Calculated properties

crystal, space group, functional, result
Ga7Pd5Ca, "Imm2, #44", r2SCAN, absorptive part of the interband relative permittivity at 3 eV 11; absorptive part of the interband relative permittivity at 5 eV 7.3
RhNbAs, "Pnma, #62", r2SCAN, absorptive part of the interband relative permittivity at 3 eV 20; absorptive part of the interband relative permittivity at 5 eV 9.8
CrMoNbTa, "F-43m, #216", r2SCAN, absorptive part of the interband relative permittivity at 3 eV 23; absorptive part of the interband relative permittivity at 5 eV 16
Pd2Y2Si, "C2/c, #15", r2SCAN, absorptive part of the interband relative permittivity at 0.5 eV 52; absorptive part of the interband relative permittivity at 0.75 eV 43; absorptive part of the interband relative permittivity at 1 eV 38; absorptive part of the interband relative permittivity at 1.25 eV 34; absorptive part of the interband relative permittivity at 1.5 eV 25; absorptive part of the interband relative permittivity at 2 eV 18